Computed values

Br2 F5 (P-1); r²SCAN+SOC; SOC-induced valence-band spin splitting: 0.00 meV; spin-splitting parameter α of the valence band: 0.00 eV Å; spin-splitting energy ΔE (CB): 0.00 meV; linear spin-splitting coefficient of the conduction band: 0.00 eV Å
Tl2InTaCl8 (P2/m); r²SCAN+SOC; SOC-induced valence-band spin splitting: 0.00 meV; spin-splitting parameter α of the valence band: 0.00 eV Å; spin-splitting energy ΔE (CB): 0.00 meV; linear spin-splitting coefficient of the conduction band: 0.00 eV Å